{"compound": "Zr6Ru5Cu", "space_group": "Immm", "method": "DFT (r2SCAN)", "ε1 at 633 nm": 2.5, "imaginary part of the dielectric constant at a wavelength of 633 nm": 21}
{"compound": "BaSr2O3", "space_group": "P-3m1, No. 164", "method": "DFT (r2SCAN)", "K/G": 1.72, "longitudinal speed of sound [km/s]": 5.33, "vt [km/s]": 3.05, "average speed of sound [km/s]": 3.38, "Debye temperature [K]": 381, "minimum lattice thermal conductivity κ_min [W/mK]": 0.91}
{"compound": "TlBa2(OH)7", "space_group": "C2/c, No. 15", "method": "DFT (r2SCAN)", "electric field gradient (EFG) Vzz at thallium nuclei [×10²¹ V/m²]": -21.6, "asymmetry parameter η of the Tl EFG tensor": 0.51, "electric field gradient (EFG) Vzz at barium nuclei [×10²¹ V/m²]": -4.16, "asymmetry parameter η of the Ba EFG tensor": 0.41, "size of the Ba NMR quadrupolar coupling CQ [MHz]": 23.8, "highest zero-field quadrupole resonance frequency of the Ba nuclei [MHz]": 12.2}
{"compound": "ZrCoRuSn", "space_group": "F-43m, No. 216", "method": "DFT (r2SCAN)", "E_form [eV/atom]": -0.5}